Computed values

DFT-r2SCAN predicts that LaCo2B2 (I4/mmm) has an average volume per atom of 13.2 Å³/atom.